{"formula": "GeS₂ with an amorphous structure", "case": "reaction Ge-S + H2O → Ge-OH + H-S of one molecule with one Ge-S bond, at one 2.14 Å bond picked for a low transition state and for a low product, with the attacked Ge bonded to 3 S, and the leaving S to 2 Ge at an angle of 100° to the bond, with the molecule beside it, before it reacts", "xc": "r2SCAN+rVV10", "remark": "a learned potential made the glass", "distance of the departing sulfur atom from the attacked germanium atom [Å]": 2.18, "Ge···O separation of the attacked centre and the guest molecule's O [Å]": 1.94, "O(molecule)–H(transferred) distance [Å]": 1.03, "distance between the leaving-group sulfur and the transferring hydrogen [Å]": 3.88}